First-principles data

hybrid DFT (HSE06) gives H interstitial in amorphous SnO2 (remark: a learned potential made the glass; not checked against measurements; some of its traps are shallow in r2SCAN, and may ionise in a larger cell) a s.d. over sites of ΔE(hydride → OH next to two trapped electrons) for q = -1 of 0.48 eV. DFT (r2SCAN) gives interstitial H in amorphous In-Sn oxide (In:Sn = 5:1) (remark: a learned potential made the glass; not checked against measurements; some of its traps are shallow in r2SCAN, and may ionise in a larger cell) a s.d. over sites of ΔE(hydride → OH next to two trapped electrons) for q = -1 of 0.52 eV.